Computed values

| Crystal | Symmetry | Theory | Remark | Result |
|---|---|---|---|---|
| CsTl2NbTe4 | I-42m | HLE16 | doubtful | harmonic mean of the directional hole effective masses 0.704 m_e |
| KGaH<sub>2</sub> | Cmcm, #63 | WC | doubtful | harmonic mean of the directional hole effective masses 0.289 m_e |
| CdIn<sub>2</sub>SiAs<sub>4</sub> | I-42m, #121 | r²SCAN | - | harmonic mean of the directional hole effective masses 0.120 m_e; Voigt–Reuss–Hill shear modulus 31.51 GPa; E<sub>VRH</sub> 80.95 GPa; C<sub>11</sub> 93.10 GPa; C<sub>12</sub> 46.77 GPa; C<sub>13</sub> 49.83 GPa |
| ordered Mg<sub>0.25</sub>Cd<sub>0.125</sub>Zn<sub>0.625</sub>O | Pm, #6 | PBEsol | - | harmonic mean of the directional hole effective masses 0.534 m_e; mixing energy relative to Mg<sub>3</sub>Zn<sub>5</sub>O<sub>8</sub> and Cd<sub>3</sub>Zn<sub>5</sub>O<sub>8</sub> in the Pm structure 1.148 meV/atom |
| ordered Cd<sub>0.2</sub>Zn<sub>0.8</sub>S<sub>0.4</sub>Se<sub>0.6</sub> | R3m, #160 | optB86b-vdW | - | harmonic mean of the directional hole effective masses 0.249 m_e |
| Rb2TeSe2 | Cmc21 | SG4 | - | harmonic mean of the directional hole effective masses 0.474 m_e; Voigt–Reuss–Hill shear modulus 11.52 GPa; E<sub>VRH</sub> 28.26 GPa; Poisson's ratio (Hill) 0.227; longitudinal wave speed c<sub>L</sub> in a polycrystal 2.682 km s⁻¹; v<sub>t</sub> (polycrystal) 1.594 km s⁻¹ |
| CaMg<sub>3</sub>Mo<sub>4</sub>O<sub>16</sub> | C2, #5 | MS2 | doubtful | harmonic mean of the directional hole effective masses 2.912 m_e |
| MgGa<sub>2</sub>SnAs<sub>4</sub> | I-42m, #121 | r²SCAN | - | harmonic mean of the directional hole effective masses 0.146 m_e; Voigt–Reuss–Hill shear modulus 33.52 GPa; E<sub>VRH</sub> 85.25 GPa; C<sub>11</sub> 90.81 GPa; C<sub>12</sub> 47.01 GPa; C<sub>13</sub> 47.12 GPa |
| KMgSbBr<sub>6</sub> | P312, #149 | OFR2 | doubtful | harmonic mean of the directional hole effective masses 4.629 m_e |
| YScN<sub>2</sub> | Pmmm, #47 | HSE06 | - | harmonic mean of the directional hole effective masses 0.353 m_e |
| CaPb<sub>3</sub>O<sub>2</sub>Po<sub>2</sub> | Imma, #74 | r²SCAN | doubtful | harmonic mean of the directional hole effective masses 0.267 m_e |
| ordered Ba<sub>0.5</sub>Sr<sub>0.5</sub>YF<sub>5</sub> | C2/m, #12 | PBEsol | doubtful | harmonic mean of the directional hole effective masses 1.137 m_e |
| Bi<sub>3</sub>SbSe<sub>4</sub>Cl<sub>4</sub> | Cm, #8 | rVV10 | - | harmonic mean of the directional hole effective masses 0.701 m_e; Voigt–Reuss–Hill shear modulus 11.67 GPa; E<sub>VRH</sub> 30.17 GPa; highest phonon frequency at q = 0 for the cell used in the calculation 189.4 cm-1; mixing energy relative to SbSeCl and BiSeCl in the P21/m structure -2.151 meV/atom; Poisson's ratio (Hill) 0.292 |
| Cs<sub>2</sub>ZnSnSe<sub>4</sub> | I-42m, #121 | GAM | - | harmonic mean of the directional hole effective masses 0.736 m_e |
| ordered GaSi<sub>0.5</sub>Ge<sub>0.5</sub>O<sub>3</sub> | P31m, #157 | TASK | doubtful | harmonic mean of the directional hole effective masses 1.040 m_e |
| Li<sub>2</sub>TiF<sub>6</sub> | P-31m, #162 | PBEsol | doubtful | harmonic mean of the directional hole effective masses 2.101 m_e |